Simulation summary

formula & space group & system & theory & result \\
\hline
4H-SiC & P6$_3$mc & C$_\text{Si}$–Cl$_\text{C}$ pair, 4H polytype, charge +1, Cs symmetry, atom: the defect's C, with 3 C as neighbours & HSE06 at r2SCAN's lattice & highest local vibrational mode (LVM) frequency with only this atom allowed to move 770 1/cm \\
low quartz (SiO$_2$) & - & Ge$_\text{Si}$–O$_\text{i}$ pair, charge -2, C1 symmetry, atom: the defect's O, with 1 Si and 1 Ge as neighbours & r2SCAN & highest local vibrational mode (LVM) frequency with only this atom allowed to move 736 1/cm; single-atom vibrational frequency along the axis of intermediate stiffness with all other atoms frozen 638 1/cm; lowest principal Einstein frequency of the atom with the rest of the lattice held fixed 276 1/cm \\
monoclinic HfO$_2$ & P2$_1$/c & F$_\text{i}$–H$_\text{i}$ pair, charge 0, C1 symmetry, atom: the defect's F, with 3 Hf and 6 O as neighbours & r2SCAN & highest local vibrational mode (LVM) frequency with only this atom allowed to move 498 1/cm; single-atom vibrational frequency along the axis of intermediate stiffness with all other atoms frozen 382 1/cm; lowest principal Einstein frequency of the atom with the rest of the lattice held fixed 228 1/cm \\
c-Si & - & N$_\text{Si}$–S$_\text{Si}$ pair, charge +1, C3v symmetry, atom: the defect's S, with 3 Si as neighbours & r2SCAN & highest local vibrational mode (LVM) frequency with only this atom allowed to move 287 1/cm; single-atom vibrational frequency along the axis of intermediate stiffness with all other atoms frozen 285 1/cm; lowest principal Einstein frequency of the atom with the rest of the lattice held fixed 216 1/cm \\